Calculated properties

Crystal; Symmetry; Case; Functional; Remark; Result
wurtzite InN; P63mc; Cr on In's site; HSE06 hybrid DFT; "a charge may not be stable; a further charge may be stable; this method missed its lab check"; highest stable charge q 2 e
Si at the Σ5 (310)[001] symmetric tilt grain boundary in fcc Cu; -; substituting for Cu 2.1 Å from the boundary plane, one solute atom per 0.81 nm²; r2SCAN meta-GGA; this method missed its lab check; E_seg relative to a substitutional site in bulk Cu (negative if bound) -0.04 eV
amorphous HfO2 with 6.7 OH per nm²; -; "reaction O-[C3H7Cl2Si]* + HfCp(NMe2)3 → O-Hf(C5H5)(NMe2)2* + [C3H7Cl2Si]NMe2* (HfCp(NMe2)3 = (cyclopentadienyl)tris(dimethylamido)hafnium) at a full inhibitor layer of trichloro(propyl)silane (bound by Si(nPr)Cl3 + H* → SiC3H7Cl2* + HCl; 2.5 per nm²), less one molecule per cell,, 1.19 nm² cell"; rev-vdW-DF2//r2SCAN+rVV10; "not checked against measurements; one patch of a glass that a learned potential made"; "apparent barrier (transition state vs. separated reactants) 1.26 eV; transition-state energy relative to the adsorbed state 2.23 eV"
GaMe3 adsorbed on fluorinated β-Ga2O3(010), with 2.9 terminal F and 8.7 bridging F per nm²; -; non-dissociative adsorption, θ = 0.73 nm⁻²; HSE06-D3//r2SCAN+rVV10; "not checked against measurements; partly dissociated, with a bond stretched by over 18%; the surface is metastable, as it has a lower form; at best metastable, as a reacted form is lower in r2SCAN+rVV10"; energy of adsorption, negative when adsorption is favorable -1.22 eV
gas-phase reaction RuI3 → RuI2 + I; -; -; PBE0-D3(BJ); "not checked against measurements; spin-orbit coupling is treated only roughly"; "ΔH_rxn at 298 K 164.8 kJ/mol; entropy change of the reaction at 298 K and 1 bar 106 J/(mol K)"
a single Mo adatom on Ru(0001) with a quarter monolayer of O; -; -; r2SCAN+rVV10; "this method missed its lab check on metal adatoms; the adatom is metastable, as it's lower once it enters or rearranges the surface; the slab's magnetism may be an artefact; the added element's arrangement is assumed"; energy of adsorption from the free atom (negative for stable adsorption) -5.187 eV
polar orthorhombic zirconium dioxide; -; Ru substitutional on Zr; HSE06 hybrid DFT; -; free-to-bound emission linewidth at 300 K (electron capture in charge state 0) 0.66 eV
gaseous HfF4(NCMe); -; name: (acetonitrile)tetrafluorohafnium; binary-encounter-Bethe (BEB) theory on Hartree-Fock orbitals with an ωB97M-V threshold; "not checked against measurements; its ionization threshold is unsure; Hartree-Fock's electronic state may differ from DFT's"; "total electron-impact ionization cross section at the peak 12.3 Å²; electron energy at the ionization cross section maximum 106 eV"